Q: What does PBEsol give for GePrTi (P4/nmm, #129) ((100) plane strained biaxially by +1.6%)?
A: The largest spin moment on one atom is 2.068 μB, the energy relative to the unstrained cell is -3.931 meV/atom and the mean in-plane stress, positive in tension is 1.609 GPa.

Q: What does HSE06 give for FeAu3C6N6 (P-31m) (remark: doubtful: the run may have ended in a false, metastable or unconverged electronic or spin state)?
A: The largest spin moment on one atom is 0.257 μB.